Calculated properties

Experiment gives ZnTe (F-43m) a band gap of 2.26 eV (cubic, 300 K), a band gap of 2.3 eV (zincblende) and a density of 5.51 g/cm³ (cubic, 298 K). HSE06+D3 predicts that zinc-blende ZnTe has a calculated smallest direct gap of 2.43 eV, a calculated band-gap energy (incl. SOC) of 2.12 eV, a crystal density of 5.81 g/cc and an energy above the convex hull of competing phases of -322 meV atom⁻¹. r2SCAN+U predicts that VO (Cmcm) has a calculated smallest direct gap of 2.47 eV.